DFT results

[ωB97M-V//r2SCAN+rVV10] amorphous SiO2 surface with an OH density of 4.1 nm⁻², reaction O-H* + TiBr4 → O-TiBr3* + HBr, A = 1.45 nm² per cell (remark: not checked against measurements; one patch of a glass that a learned potential made; the slab has a lower form): reaction energy (from the separated reactants to the adsorbed products) = -0.40 eV, reaction energy (from the separated reactants to the separated products) = -0.14 eV, desorption energy of the gaseous product = 0.26 eV
[optB88-vdW//r2SCAN+rVV10] amorphous TiO2 with 4.1 OH per nm², reaction O-[C3H9Si]* + Ti(NMe2)4 → O-Ti(NMe2)3* + [C3H9Si]NMe2 (Ti(NMe2)4 = tetrakis(dimethylamido)titanium) at a full inhibitor layer of (dimethylamino)trimethylsilane (bound by SiMe3(NMe2) + H* → SiC3H9* + C2H7N; 3.4 per nm²), 1.46 nm² cell (remark: not checked against measurements; one patch of a glass that a learned potential made): reaction energy (from the separated reactants to the adsorbed products) = 0.12 eV
[HSE] alpha-Al2O3 (R-3c), interstitial Al, charge -2, spin 1/2, about C3 symmetry, nucleus: O with 3 Al at 1.75 to 1.80 Å, 2.96 Å from the atom with the most spin, mean of 3 alike (remark: the state is in doubt; the sign means little, as η is near 1): quadrupole coupling eQVzz/h of ¹⁷O = -3.51 MHz, field-gradient asymmetry η = 0.90
[r²SCAN] Ti at the coincidence boundary between Mo (110) and hexagonal wurtzite AlN (000-1) terminated by N, A = 0.84 nm² per solute, coincidence lattice of 6:5 surface meshes, azimuthal rotation 19.5°, AlN strained by 1.4% and -0.6% (remark: not checked against measurements; an idealized interface, with no sites tried inside the AlN): free-surface segregation energy from a substitutional site in bulk Mo (negative if bound) (solute on the Mo fracture surface) = -0.08 eV
[r2SCAN with HSE06 band edges] ferroelectric LiNbO3 (R3c), C on Nb's site (remark: the host's gap is unsure; the carriers probably lie mostly on the host's atoms; this method missed its lab check): transition level above valence band (+3/-1) = 1.55 eV, transition level below conduction band (+3/-1) = 3.48 eV
[HSE06 ΔSCF on r2SCAN geometries] amorphous ternary oxide containing indium and gallium in a mole ratio of 1 to 5, pristine structure from quench run 1 (remark: such values missed their lab check; a learned potential made the glass): change in the mean binding-energy difference O 1s less In 3d (relative to crystalline In2O3) = 0.24 eV, change in the mean binding-energy difference O 1s less Ga 2p (relative to crystalline β-Ga2O3) = -0.11 eV
[GGA-PBEsol] chlorine substituting for nickel at the Σ9 (221)[1-10] symmetric tilt grain boundary in CsCl-type NiAl, one segregated atom for every 0.74 nm² of boundary (remark: not checked against measurements; the fracture surfaces are metastable; a lower, rearranged form isn't counted; the cut leaves faces that lie above the crystal's plain ones): Rice-Wang change in the work of separation per solute atom (negative if embrittling) (solute at its most stable site on either fracture surface) = -4.47 eV
[PBEsol on r2SCAN geometries] InAs (F-43m), Zr on In's site at the antiphase boundary on (110), after sliding sideways from the ideal structure, charge +1 (remark: not checked against measurements; the reference site may not be converged): segregation energy (on the site nearest the fault plane, negative if bound) = 0.803 eV, segregation energy (on the lowest site near the fault, negative if bound) = 0.009 eV
[rev-vdW-DF2] Si-terminated CoSi2(111) with an adlayer of CHC, in-plane cell area 1.12 nm² (remark: not checked against measurements; the surface itself rearranges; may be far too high, as forms that rebuild the surface were set aside): mean formation energy per adsorbate (15.2 per nm², against CH4(g) and H2(g)) = 4.04 eV
[r2SCAN+rVV10 with HSE06 band edges] trigonal Te (P3_121, trigonal), Cr(i) defect, under the most favourable growth conditions for the dopant, Δμ_Cr = -1.16 eV relative to the elemental phase (remark: an unsure finite-size correction; a lower state may be missing; the defect may not keep this charge in a larger cell; not checked against measurements): formation energy with Fermi level at valence band top (charge +3) = 1.68 eV
[RPBE on rescaled r2SCAN geometries] SiTi (Pnma, orthorhombic), free-standing [001] nanowire (d = 0.82 nm), Ti9Si9 per period, 18 atoms in total: density of states at the Fermi level = 0.653 states/(eV atom)
[one-shot HSE06 on r2SCAN+rVV10 orbitals and geometries] substrate-free Hf0.5Zr0.5O2 film 5 cation layers thick, cut parallel to the (211) plane of the antipolar Pbca crystal, indexed with a = 10.0 Å, b = 5.2 Å, c = 5.1 Å, alternating Hf/Zr layers, coverage of 4 H2O per 90 Å² surface cell on each side (remark: this method missed its lab check; sensitive to the arrangement of H; the k-mesh can miss a band edge): ionisation energy (from the bulk band edge, face with the higher vacuum level) = 7.55 eV, ionisation energy (from the bulk band edge, face with the lower vacuum level) = 7.19 eV
[r2SCAN+rVV10 on rev-vdW-DF2 geometries] (001) face of bare monoclinic HfO2, ordered monolayer of the thiol C12H26S (R-SH → RS* + H*, R = dodecyl, H* on a surface anion), 3.79 × 10¹⁴ molecules/cm², 1 per cell (remark: this kind of calculation missed its lab check; such changes were mostly too negative): change in work function on coating (the step in the vacuum level, with no band bending) = -1.19 eV
[r²SCAN] a-InGaZnO4 obtained at a quenching rate of 3 K ps⁻¹, O atom (bonded to 2 In and 1 Ga; 3.55 Å from the defect) at interstitial H (charge +1; as a hydroxyl; nearest metals Zn at 2.4 Å, In at 2.6 Å, In at 2.7 Å, In at 2.8 Å and In at 2.8 Å) (remark: such values missed their lab check; a learned potential made the glass): quadrupole coupling C_Q of ¹⁷O = 5.87 MHz, field-gradient asymmetry η = 0.28
[r²SCAN] non-crystalline In-Y oxide with In and Y in a 5:1 molar ratio (remark: a learned potential made the glass; not checked against measurements): share of linked metal-oxygen polyhedra that share a corner = 64 %, share of linked metal-oxygen polyhedra that share an edge = 33 %, share of linked metal-oxygen polyhedra that share a face = 3 %
[PBEsol ΔSCF on r2SCAN geometries] wurtzite GaN, P(N)-V(N) pair, charge -1, atom: N with 4 Ga at 1.89 to 1.99 Å, 3.4 Å from the defect (remark: such values missed their lab check): core-level N 1s binding-energy shift (relative to the perfect crystal) = -0.81 eV
[r2SCAN+rVV10] P42/nmc-phase HfO2 whose cation sites are 3.12% Mg and whose O sites are 1.56% vacant, the vacancies compensating the dopant, lattice-matched to the polar phase's (111) plane under +2% biaxial strain, own minimum-energy orientation, cation disorder from a single Hf31MgO63 SQS (remark: this method missed its lab check; the tetragonal cell is distorted, and is tetragonal only on average; linear only in small fields): mean static permittivity (at fixed strain) = 33.2, static permittivity normal to the film (at fixed strain, with its fourfold axis at about 55° to the film's normal) = 28.4, lowest principal static permittivity (at fixed strain) = 17.9, middle principal static permittivity (at fixed strain) = 28.9, highest principal static permittivity (at fixed strain) = 52.7
[PBEsol on r2SCAN+rVV10 geometries] anatase TiO2 with 2 Mg for Ti and 2 O vacancies in 8 formula units, lowest arrangement found, stress-free, space group P21, the ideal anatase cell's axes a ≤ b (remark: not checked against measurements; the anatase cell is probably only metastable; the anatase cell is partly reconstructed): mean Born effective charge of O along a = -2.46 e, mean Born effective charge of O along b = -2.49 e, mean Born effective charge of O along c = -2.68 e
[B2GP-PLYP-D3(BJ)//ωB97X-D3(BJ)] gaseous TiBr, name: titanium monobromide (remark: the doublet is spin-contaminated, so the true gap may differ much): electronic energy of the doublet relative to the quartet = 0.38 eV
[ωB97M-V//ωB97X-D3(BJ)] the gas-phase ion-pair formation e⁻ + GaEtCl2 → GaEtCl⁺ + Cl⁻ + e⁻ (remark: not checked against measurements): thermochemical threshold energy at 0 K = 7.62 eV
[r²SCAN] H at the Σ9 (221)[1-10] symmetric tilt grain boundary in bcc Mo, 1.12 solute atoms per nm² (remark: this method missed its lab check): segregation energy from its most stable site in bulk Mo (negative if bound) (most stable site) = -0.89 eV
[r2SCAN ΔSCF] amorphous ternary oxide containing indium and gallium in a mole ratio of 1 to 1, In atom (neighbours O at 2.04, 2.07, 2.08 and 2.10 Å; nearest metal Ga at 3.14 Å; 2.22 Å from the defect) at an O vacancy (charge +2; the missing O was bonded to 2 In and 1 Ga; nearest metals In at 2.2 Å, In at 2.4 Å, Ga at 2.8 Å, Ga at 3.1 Å and Ga at 3.4 Å) (remark: not checked against measurements; a learned potential made the glass; includes a lasting rearrangement of the glass; without the cell's charged background, about 0.2 eV higher per unit of positive charge): core-level In 3d binding-energy shift (relative to its element's mean in the defect-free film) = 0.64 eV
[PBE0-D3(BJ)] gas-phase reaction Zr(NMe2)4(C2H4) → Zr(NMe2)4 + C2H4 (remark: a ligand is only loosely held): shortest Zr-C distance to the leaving ligand in the reactant = 4.253 Å, longest Zr-C distance to the leaving ligand in the reactant = 4.417 Å, total Wiberg-Mayer bond order to the leaving ligand = 0.00, Bader charge on the leaving ligand in the reactant = 0.00 e, electronic dissociation energy to unrelaxed fragments = 20 kJ/mol
[LAK + Boltzmann transport with a constant mean free path] Cu3P (P63cm), r2SCAN structure (remark: the same calculation in r2SCAN missed its lab check): apparent carrier density from the size of the mean Hall coefficient at 295 K = 0.104 ×10²² cm⁻³, Hall mobility at 295 K per nm of mean free path = 8.14 cm²/(V s)
[PBE0-D3(BJ) on r2SCAN+rVV10 geometries] Si36N22C28H54 model of a-SiCN:H at 39 at% H, reaction Si-H + H2 → Si-H + H2 of one molecule with one Si-H bond, local environment of one 1.46 Å bond selected for low product-state energy: target Si linked to 1 H and 3 N, outgoing H to 1 Si (remark: the same calculation in r2SCAN+rVV10 missed its lab check on reaction energies; the glass is a bond-switching model; an exchange, so it measures only a rearrangement of the glass): reaction energy (from the free gas and the empty glass, with the by-product removed to the gas, negative if favourable) = -0.38 eV
[r2SCAN on HSE06 geometries] wurtzite AlN (P63mc), C on Al's site, charge 0, spin 1/2, about Cs symmetry, nucleus: C with 3 N at 1.48 to 1.49 Å, part of the defect and with the most spin: net spin on the atom (in its Voronoi cell) = 0.653 electrons
[r2SCAN+rVV10] P4mm PbTiO3(001) slab between two SrO-terminated SrRuO3(001) electrodes held at the same potential, 17-cation-layer film, TiO2 termination, biaxial epitaxial strain of -2%, SrRuO3 (cubic perovskite) strained to the film lattice, abrupt monodomain model (remark: not checked against measurements): out-of-plane strain in the film's middle (relative to the bulk at the same in-plane lattice) = -5.3 %, mean out-of-plane polar cation-anion offset in the bulk = 0.54 Å
[r²SCAN] amorphous phase of In-Ga-Zn-O with 3:1:2 cation stoichiometry, In atom (bonded to 6 O at 2.12 to 2.30 Å), pristine structure from quench run 4 (remark: such values missed their lab check, which had only other elements; a learned potential made the glass): quadrupole coupling C_Q of ¹¹⁵In = -75 MHz, field-gradient asymmetry η = 0.66
[LC-ωPBE-D3(BJ)/SMD//B3LYP-D4] the aqueous cleavage of the Ge-Ge bond of GeH2(OH)-GeH3 (a cluster model of germanium) by water, 3 further explicit waters, in pure water, direct path with no adduct (remark: this method missed its lab check; ωB97M-V's barriers for Ge and SiGe are far above those from measured etch rates): Gibbs energy barrier at 25 °C (largest rise from the reactants or any minimum reached first) = 160.1 kJ/mol, log10 of the Eyring rate per bond in s⁻¹ (25 °C, in pure water) = -15.3
[r2SCAN + T-matrix and Boltzmann transport] beta-Ga2O3 (C2/m), vacancy on Ga's site, octahedral Ga site, charge -3, no free-carrier scattering, averaged over directions (remark: this method missed its lab check on dopants that give free carriers; the defect's scattering is probably a little low; a lower structure may have been missed; this charge state may not be the stable one): threshold defect concentration (lowering the lattice thermal conductivity at 300 K by 10%) = 2.5e+19 cm⁻³, threshold defect concentration (lowering the lattice thermal conductivity at 300 K by 50%) = 3.8e+20 cm⁻³
[PBE0-D3(BJ)] gas-phase reaction Sn(acac)2 → Sn(acac) + acac, acac: acetylacetonato (remark: not checked against measurements): bond dissociation enthalpy at 298 K = 336.8 kJ/mol, reaction entropy at 298 K and 1 bar = 212 J/(mol K)
[HSE06+rVV10 on r2SCAN+rVV10 geometries] one Li atom on free-standing monolayer h-BN with a four-atom hole (one N and its three neighbours) whose 6 rim atoms each carry one H, where it lands, in a periodic sheet of 74 atoms: highest filled level relative to the vacuum (on the atom's side) = -3.16 eV, lowest empty level relative to the vacuum (on the atom's side) = -1.84 eV